{"formula": "LaYAu₄ (1 1 0) surface", "sg": "P4/mmm", "case": "10.6 Å film", "xc": "r2SCAN+rVV10", "average DOS within approximately ±0.2 eV of the Fermi level [states/eV per atom]": 0.472}
{"formula": "Hf₂TaNi (1 1 0) surface", "sg": "P4/mmm", "case": "8.8 Å film", "xc": "GGA-PBEsol", "average DOS within approximately ±0.2 eV of the Fermi level [states/eV per atom]": 1.189}
{"formula": "RbMnSe₂ (1 0 0) surface", "sg": "I4̄m2", "case": "7.9 Å film", "xc": "r²SCAN", "average DOS within approximately ±0.2 eV of the Fermi level [states/eV per atom]": 0.480, "spin polarisation near the Fermi level [%]": 98.61, "max. atomic spin moment ms [Bohr magnetons]": 4.092}
{"formula": "LaPdIn₂ (0 0 1) surface", "sg": "Cmcm", "case": "7.5 Å film", "xc": "HSE", "average DOS within approximately ±0.2 eV of the Fermi level [states/eV per atom]": 0.650}
{"formula": "Fe3Ni4", "sg": "Immm", "case": "(110) surface, 10.1 Å film", "xc": "GGA-PBEsol", "average DOS within approximately ±0.2 eV of the Fermi level [states/eV per atom]": 0.931, "spin polarisation near the Fermi level [%]": -61.50, "max. atomic spin moment ms [Bohr magnetons]": 2.824}
{"formula": "ordered TiTa₀.₅Nb₀.₅C₂ (1 1 0) surface", "sg": "P4mm", "case": "8.8 Å film", "xc": "HSE", "average DOS within approximately ±0.2 eV of the Fermi level [states/eV per atom]": 0.161}
{"formula": "SrIrBN (1 0 0) surface", "sg": "P4/nmm", "case": "13.1 Å film", "xc": "HSE", "average DOS within approximately ±0.2 eV of the Fermi level [states/eV per atom]": 0.236}
{"formula": "CaLa₂Pd (0 0 1) surface", "sg": "Pnma", "case": "9.6 Å film", "xc": "vdW-DF3-opt1", "average DOS within approximately ±0.2 eV of the Fermi level [states/eV per atom]": 1.401}
{"formula": "CaCu₂Al", "case": "(112̄0) surface slab, about 10 Å thick, with Ga for the outermost Al", "xc": "SCAN+rVV10", "average DOS within approximately ±0.2 eV of the Fermi level [states/eV per atom]": 0.527}
{"formula": "YPdAuAg (1 0 0) surface", "sg": "I4̄m2", "case": "4.2 Å film", "xc": "r2SCAN+SOC", "remark": "doubtful", "average DOS within approximately ±0.2 eV of the Fermi level [states/eV per atom]": 0.393}
{"formula": "Ca₂Au₆Sb", "case": "(101̄0) surface slab, about 11 Å thick (on the ordered crystal's own axes)", "xc": "HSE", "average DOS within approximately ±0.2 eV of the Fermi level [states/eV per atom]": 0.280}
{"formula": "NbCoP (0 1 0) surface", "sg": "Pnma", "case": "7.1 Å film", "xc": "GGA-PBEsol", "average DOS within approximately ±0.2 eV of the Fermi level [states/eV per atom]": 0.950}
{"formula": "LaRuIrGa2", "sg": "I-4m2", "case": "(100) surface, 6.5 Å film", "xc": "vdW-DF-cx", "average DOS within approximately ±0.2 eV of the Fermi level [states/eV per atom]": 0.701}
{"formula": "SrPt₂InSb", "sg": "P2₁/m", "xc": "r2SCAN+SOC", "average DOS within approximately ±0.2 eV of the Fermi level [states/eV per atom]": 0.497}
{"formula": "HfZr₂C₃ (101̄0) surface", "sg": "P3̄m1", "case": "5.7 Å film", "xc": "GGA-PBEsol", "average DOS within approximately ±0.2 eV of the Fermi level [states/eV per atom]": 0.640}
{"formula": "Cd5SSe4", "sg": "Immm", "case": "(100) surface, 7.9 Å film", "xc": "DFT-LDA", "average DOS within approximately ±0.2 eV of the Fermi level [states/eV per atom]": 0.068}